PBEsol, from the optical spectrum predicts that BaCd2Pb2 [I4/mmm] (wavelength: 532, thickness: 10) has a plasma frequency ωp of the free electrons of 5.56 eV.

an independent-particle absorption spectrum (r2SCAN+rVV10, shifted to HSE06's gap) gives SbAs3S6 [Pc] (gap: HSE06, wavelength: 589, thickness: 500) a computed offset of the absorption edge above Eg of 0.14 eV, a RI at 589 nm of 2.84 and a birefringence Δn at 589 nm of 0.305.

r2SCAN+rVV10 predicts that Hf2Zr2C3Cl2 [P-3m1] has a flat-surface absorptance averaged over the solar spectrum of 55 %, a quasi-static Q_LSPR (−ε1/ε2) at 633 nm of 0.01, a reflectivity at 633 nm of 28 %, a luminous transmittance in daylight (10 nm film) of 62 % and a reflectance contrast between polarisations at 633 nm of 36 points.

r2SCAN gives Cs2SbCl6 [I4_1/amd] an electron effective mass of 11.62 m_e.

r2SCAN predicts that ThCrB4 [Pbam] has a D_calc of 8.43 g cm⁻³, a decomposition energy ΔEd (compound minus competing phases) of -17 meV/atom, an E_coh of 6.27 eV per atom and a density of states at the Fermi level of 0.22 per eV per atom.

a calculation of effective masses (r2SCAN on HSE06's structure, without spin-orbit coupling) predicts that 3R-CuGaO2 has a mh* along the lightest direction of 1.65 m_e, a hole effective mass in the heaviest direction of 4.57 m_e, a splitting between the top two valence bands at the VBM of 1.00 eV, a closest approach in energy of the next band to the lowest conduction band in the vicinity of the CBM of 3.96 eV and a minimum energy spacing between the highest and second-highest valence bands near the band edge of 0.69 eV.

PBEsol predicts that Na2ZnGeS4 [C2] has a maximum longitudinal piezoelectric stress coefficient of 0.44 C/m², a largest d33 over all crystal orientations of 22.6 pC/N, a g33,max of 214.4 mV m/N, a maximum shear piezoelectric coefficient of 98.0 pC/N, a max. k_t² of 3.9 % and a minimum principal converse piezoelectric coefficient d with the field along the polar axis of -48.3 pC/N.

PBE gives LuMg2Zn4 [I4/mmm] a computed VBM–CBM gap of 0.00 eV.

r2SCAN+rVV10 gives RaCd2As2 [P-3m1] a m*_DOS,e of 0.06 m_e, a minimum directional electron effective mass of 0.06 m_e, a largest principal value of the conduction-band effective mass tensor of 0.07 m_e, an energy separation to the next conduction band at the CBM of 0.20 eV, a valence-band DOS effective mass of 0.47 m_e and a mh* along the lightest direction of 0.10 m_e.

r2SCAN predicts that MgPd4In3 [Im-3m] has a mean atomic volume of 17.0 Å^3/atom.

r2SCAN gives RbIrS2 [R3m] a mean atomic volume of 21.2 Å^3/atom.

r2SCAN gives Ca2Pt2Cd [Immm] a flat-surface absorptance averaged over the solar spectrum of 45 %, a quasi-static Q_LSPR (−ε1/ε2) at 532 nm of 0.20, a reflectivity at 532 nm of 47 %, a luminous transmittance in daylight (10 nm film) of 35 % and a reflectance contrast between polarisations at 532 nm of 31 points.

r2SCAN predicts that MgCdGeSe4 [Imma] has an E_f of -0.64 eV per atom.

linear response in PBEsol gives NbAs2S2 [R3m] an electron-phonon coupling strength of 0.72.

PBEsol predicts that BaSrPt [R3m] has a lowest principal resistivity ρ_min at 300 K (phonon scattering only) of 29.70 μΩ cm, a ratio of the resistivity along the least conductive direction to that along the most conductive of 1.02, a phonon-limited electrical resistivity at 77 K from the Ziman formula of 6.87 μΩ cm, a phonon-limited temperature coefficient of resistivity α (300 K) of 0.34 % per K, a Drude scattering time τ at 300 K of 31.1 fs and a plasma frequency (PBEsol) of 2.29 eV.

HSE06 predicts that ZnBeTe2 [I-42d] has a computed VBM–CBM gap of 2.77 eV.